reaction Ru(dmbd)(CO)3* → Ru(CH3C(CH2)C(CH2)CH2)(CO)3* + H* on Ru(10-15) precovered with 11.8 H per nm², 1.69 nm² cell, dmbd: 2,3-dimethylbutadiene; optB88-vdW//rev-vdW-DF2 (remark: the same calculation in rev-vdW-DF2 missed its lab check on clean surfaces' barriers; the clean surface was searched harder than the layer; it binds differently on the clean surface); change in transition-state energy from the clean surface, with both energies relative to the gas: 3.37 eV
Mo(CO)6* → Mo(CO)5* + CO* on Mo(321) precovered with 10.8 H atoms/nm², 1.67 nm² cell; RPBE//rev-vdW-DF2 (remark: the saddle has no imaginary mode on a rigid slab; the clean surface was searched harder than the layer); change in transition-state energy from the clean surface, with both energies relative to the gas: 2.00 eV
the reaction Ir(C2H4)2(acac)* → Ir(C2H4)2* + acac* on Ir(111) precovered with 15.5 Zn per nm², 1.61 nm² cell, acac: acetylacetonate; optB88-vdW//rev-vdW-DF2 (remark: the same calculation in rev-vdW-DF2 missed its lab check on clean surfaces' barriers; the barrier may be far too high, as the path may not begin at the reactant's lowest pose; the saddle is mainly another motion than the bond's breaking; it binds differently on the clean surface); change in transition-state energy from the clean surface, with both energies relative to the gas: 1.65 eV
reaction Rh(C2H4)2(acac)* → Rh(C2H4)(acac)* + C2H4* on Rh(111) precovered with 5.7 NH per nm², 1.57 nm² cell, acac: acetylacetonate; optB88-vdW//rev-vdW-DF2 (remark: the same calculation in rev-vdW-DF2 missed its lab check on clean surfaces' barriers; the barrier may be far too high, as the path may not begin at the reactant's lowest pose; DFT didn't follow the whole path; it binds differently on the clean surface; the clean surface's value is doubtful); change in transition-state energy from the clean surface, with both energies relative to the gas: 2.01 eV